{"formula": "FeMg6Ge2", "sg": "P-62m", "case": "-4.5% biaxial strain in the (11-20) plane", "xc": "SCAN", "density of states within about 0.2 eV of the Fermi level [states/eV per atom]": 0.361, "spin polarisation near the Fermi level [%]": -14.69, "largest spin moment on one atom [μB]": 2.545}
{"formula": "In2AlAs2Sb", "sg": "P-3m1", "case": "-1.5% biaxial strain in the (0001) plane", "xc": "AM05", "density of states within about 0.2 eV of the Fermi level [states/eV per atom]": 0.460}
{"formula": "FePtPd2", "sg": "P3m1", "xc": "r²SCAN", "density of states within about 0.2 eV of the Fermi level [states/eV per atom]": 0.769, "mean Fermi velocity [10⁵ m/s]": 4.327, "spin polarisation near the Fermi level [%]": -26.01, "largest spin moment on one atom [μB]": 3.167}
{"formula": "AuCuIn2Si4", "sg": "P3m1", "xc": "r²SCAN", "remark": "doubtful", "density of states within about 0.2 eV of the Fermi level [states/eV per atom]": 0.408}
{"formula": "Fe3Pt2PdNi2", "sg": "Pmmm", "xc": "PBEsol", "density of states within about 0.2 eV of the Fermi level [states/eV per atom]": 0.702, "spin polarisation near the Fermi level [%]": -39.50, "largest spin moment on one atom [μB]": 2.926, "magnetocrystalline anisotropy (positive for an easy axis) [meV/atom]": 0.015, "magnetocrystalline anisotropy per volume (positive for an easy axis) [MJ/m³]": 0.187, "orbital moment of the most magnetic element [μB]": 0.059}
{"formula": "Fe3GeO4", "sg": "I-42m", "case": "at 1.5 GPa", "xc": "OFR2", "remark": "not the ground state", "density of states within about 0.2 eV of the Fermi level [states/eV per atom]": 0.474, "spin polarisation near the Fermi level [%]": -100, "largest spin moment on one atom [μB]": 3.625}
{"formula": "NiAg2Cu2Al5", "sg": "Cm", "xc": "HSE06", "density of states within about 0.2 eV of the Fermi level [states/eV per atom]": 0.201}
{"formula": "Mg3Sc2Co2", "sg": "C2/m", "case": "on the lattice of Mg3Y2Co2", "xc": "PBEsol", "density of states within about 0.2 eV of the Fermi level [states/eV per atom]": 0.708}
{"formula": "ZrTi2PdSi4", "sg": "Pm", "case": "+0.8% biaxial strain in the (010) plane", "xc": "r²SCAN", "density of states within about 0.2 eV of the Fermi level [states/eV per atom]": 0.420, "energy relative to the unstrained cell [meV/atom]": 1.189, "mean in-plane stress, positive in tension [GPa]": 1.624}
{"formula": "AuSnSb", "sg": "P3m1", "xc": "r²SCAN", "density of states within about 0.2 eV of the Fermi level [states/eV per atom]": 0.424, "mean Fermi velocity [10⁵ m/s]": 11.48, "shear modulus (Hill average) [GPa]": 16.72, "Young's modulus (Hill average) [GPa]": 45.63, "Poisson's ratio (Hill average)": 0.364, "longitudinal speed of sound in a polycrystal [km/s]": 2.846}
{"formula": "CuGeS3", "sg": "P2_1/m", "xc": "r²SCAN", "density of states within about 0.2 eV of the Fermi level [states/eV per atom]": 0.276}
{"formula": "Nb2ZnAl3", "sg": "R-3m", "xc": "r²SCAN", "density of states within about 0.2 eV of the Fermi level [states/eV per atom]": 0.273, "shear modulus (Hill average) [GPa]": 115.8, "Young's modulus (Hill average) [GPa]": 277.7, "elastic constant C11 [GPa]": 303.2, "elastic constant C12 [GPa]": 76.38, "elastic constant C13 [GPa]": 74.57}
{"formula": "Nb2W5", "sg": "R-3m", "case": "+2% biaxial strain in the (11-20) plane, other dimensions held", "xc": "r²SCAN", "density of states within about 0.2 eV of the Fermi level [states/eV per atom]": 0.399, "energy relative to the unstrained cell [meV/atom]": 23.72, "mean in-plane stress, positive in tension [GPa]": 11.24}
{"formula": "Hf2FeCu", "sg": "P4/mmm", "xc": "AM05", "density of states within about 0.2 eV of the Fermi level [states/eV per atom]": 0.798, "mean Fermi velocity [10⁵ m/s]": 2.938}
{"formula": "ZrCo5", "sg": "F-43m", "xc": "HSE06", "remark": "doubtful: the run may have ended in a false, metastable or unconverged electronic or spin state", "density of states within about 0.2 eV of the Fermi level [states/eV per atom]": 0.663, "spin polarisation near the Fermi level [%]": -38.69, "largest spin moment on one atom [μB]": 1.932}
{"formula": "AuAlTi2O6", "sg": "P4/mmm", "xc": "OFR2", "remark": "doubtful: the average over energy may be far from the value at the Fermi level itself, and can even change the other way", "density of states within about 0.2 eV of the Fermi level [states/eV per atom]": 0.221}
{"formula": "Au3Ag4", "sg": "Immm", "case": "+1.5% uniaxial strain along [100]", "xc": "r²SCAN", "density of states within about 0.2 eV of the Fermi level [states/eV per atom]": 0.246, "energy relative to the unstrained cell [meV/atom]": 0.799, "uniaxial stress, positive in tension [GPa]": 1.046}
{"formula": "ZnSnBi2", "sg": "I-42d", "xc": "PBEsol", "density of states within about 0.2 eV of the Fermi level [states/eV per atom]": 0.105}
{"formula": "CoNi2Sn3", "sg": "P-3m1", "xc": "r²SCAN+rVV10", "density of states within about 0.2 eV of the Fermi level [states/eV per atom]": 0.429}
{"formula": "MnAg2Sn", "sg": "Fm-3m", "case": "on the lattice of MnPd2Sn", "xc": "optB86b-vdW+SOC", "density of states within about 0.2 eV of the Fermi level [states/eV per atom]": 0.383, "largest spin moment on one atom [μB]": 3.692, "largest orbital moment on one atom, in size [μB]": 0.018}
{"formula": "Sc4Pd2AgIn", "sg": "R-3m", "xc": "PBEsol", "density of states within about 0.2 eV of the Fermi level [states/eV per atom]": 0.727}
{"formula": "MoTlF6", "sg": "R-3", "xc": "PBEsol", "density of states within about 0.2 eV of the Fermi level [states/eV per atom]": 1.010, "spin polarisation near the Fermi level [%]": 100, "elastic constant C11 [GPa]": 1.75, "elastic constant C12 [GPa]": -0.75, "elastic constant C13 [GPa]": 1.37, "elastic constant C33 [GPa]": 5.46}
{"formula": "Sr2WTiO6", "sg": "C2/m", "xc": "r²SCAN", "density of states within about 0.2 eV of the Fermi level [states/eV per atom]": 0.286}
{"formula": "LaNiO2", "sg": "P4/mmm", "case": "+2.4% uniaxial strain along [001], other dimensions held", "xc": "HSE06", "density of states within about 0.2 eV of the Fermi level [states/eV per atom]": 0.066, "spin polarisation near the Fermi level [%]": 71.36, "largest spin moment on one atom [μB]": 1.028, "energy relative to the unstrained cell [meV/atom]": 6.084, "uniaxial stress, positive in tension [GPa]": 6.004}
{"formula": "VFeAs2", "sg": "Pmc21", "xc": "PBEsol+SOC", "density of states within about 0.2 eV of the Fermi level [states/eV per atom]": 0.939, "largest spin moment on one atom [μB]": 1.529, "largest orbital moment on one atom, in size [μB]": 0.051}
{"formula": "Cd4ZnGaN2", "sg": "P-6m2", "case": "on the lattice of Co4ZnGaN2", "xc": "PBEsol", "density of states within about 0.2 eV of the Fermi level [states/eV per atom]": 0.400, "shear modulus (Hill average) [GPa]": 74.86, "Young's modulus (Hill average) [GPa]": 215.7, "elastic constant C11 [GPa]": 605.2, "elastic constant C12 [GPa]": 565.9, "elastic constant C13 [GPa]": 609.1}
{"formula": "BaAsF", "sg": "Cmcm", "xc": "r²SCAN", "remark": "doubtful: the k-mesh, or the interpolation on it, may be too coarse", "density of states within about 0.2 eV of the Fermi level [states/eV per atom]": 0.172}
{"formula": "CoFe", "sg": "Cmme", "measured": "CoFe (Pm-3m): ordered moment 2.8 μB (for Fe, ordered alloy, approximate, neutron diffraction and magnetization)", "xc": "PBEsol", "density of states within about 0.2 eV of the Fermi level [states/eV per atom]": 1.136, "mean Fermi velocity [10⁵ m/s]": 2.703, "spin polarisation near the Fermi level [%]": -58.86, "largest spin moment on one atom [μB]": 2.414}
{"formula": "CaCoGe", "sg": "P4/nmm", "xc": "r²SCAN", "density of states within about 0.2 eV of the Fermi level [states/eV per atom]": 0.666}
{"formula": "iron monosilicide", "sg": "P2_1/c", "case": "+0.8% uniaxial strain along [100]", "xc": "vdW-DF2", "density of states within about 0.2 eV of the Fermi level [states/eV per atom]": 0.916, "spin polarisation near the Fermi level [%]": -40.02, "largest spin moment on one atom [μB]": 0.914, "energy relative to the unstrained cell [meV/atom]": 0.626, "uniaxial stress, positive in tension [GPa]": 2.000}
{"formula": "Pt2Cu3Ga2", "sg": "R3m", "xc": "PBEsol", "density of states within about 0.2 eV of the Fermi level [states/eV per atom]": 0.405}
{"formula": "Fe4Co4PtNi", "sg": "Amm2", "xc": "mBEEF", "density of states within about 0.2 eV of the Fermi level [states/eV per atom]": 0.677, "spin polarisation near the Fermi level [%]": -62.42, "largest spin moment on one atom [μB]": 2.965}